Computed values

I4/mmm TiAl3 (001)/Cmc21 Bi2GeO5 (100) Schottky contact by r²SCAN+rVV10 with HSE06 band edges (remark: this method failed a lab check: a barrier's change between two metals on one substrate) => hole barrier height 2.12 eV